DFT results

According to HSE06@PBE, orthorhombic indium monochloride (InCl) (Cmcm) has a calculated band gap of 1.21 eV.
According to GLLB-SC, trigonal Cd3 Mg1 Se3 Te1 (P3m1) has a hole mass (harmonic mean over directions) of 0.440 m_e.
According to MACE-MPA-0 (machine-learned potential), cubic Au1 Pt1 (Pm$\bar{3}$m) has a formation energy of 0.14 eV per atom.
According to GGA-PBE, rhombohedral Ba1 O6 Ti3 (R32) has a magnetic moment of 0.20 μB per atom.
At the GGA-PBE level, NaCl-type hafnium(IV) carbide (under biaxial strain of +1% in the (001) plane, other dimensions fixed) (remark: without LO-TO splitting) shows a highest zone-center phonon of 426 cm⁻¹.
According to r²SCAN, spinel CdIn2O4 (Fd-3m) has a formation energy of -1.72 eV per atom.
According to SevenNet-0 (machine-learned potential), trigonal C1 Cr2 Mo4 N5 (P3m1) has a formation energy of -0.38 eV per atom.
At the r²SCAN level, orthorhombic Hf1 O6 Sr2 Ti1 (Amm2) (remark: doubtful: it includes the strain energy of another functional's geometry) shows a formation energy of -3.59 eV per atom.